Simulation summary

ZrSiSe [I4/mmm]; r2SCAN+rVV10; shear modulus: 53 GPa; Young's modulus: 123 GPa
NaSr4GaAs2Te3 [P21/c]; r2SCANh; magnetic moment: 0.00 μB/atom